DFT results

[PBEsol, harmonic] La3InC (Pm-3m): lowest optical phonon at Γ (negative if imaginary) by PBEsol = -161 cm⁻¹, highest phonon at Γ without the LO shift by PBEsol = 131 cm⁻¹, lowest phonon among the waves that double the cell (negative if imaginary) by PBEsol = -95 cm⁻¹, most imaginary phonon (negative, or 0 if there is none) by PBEsol = -161 cm⁻¹, top of the phonon spectrum by PBEsol = 383 cm⁻¹
[a learned potential, which relaxed it where DFT didn't] Ti3SnC2 (P-3m1): volume, as a learned potential alone relaxes it = 13.18 Å³ per atom, formation energy, as a learned potential alone relaxes it = -0.821 eV per atom, energy above rivals, as a learned potential alone relaxes it = 31 meV per atom
[r2SCAN meta-GGA] barium hexafluorogermanate (BaGeF6) (R-3m, No. 166): density = 4.86 g/cm³, energy above competing phases = -123 meV/atom, cohesive energy = 4.77 eV/atom; vs measured: density 4.56 g/cm³
[r2SCAN meta-GGA] C54 TiGe2 (Fddd): density = 6.76 g/cm³, cohesive energy = 4.53 eV/atom, states at Fermi level = 0.349 per eV per atom; vs measured: density 6.69 g/cm³ (TiSi2 type, X-ray)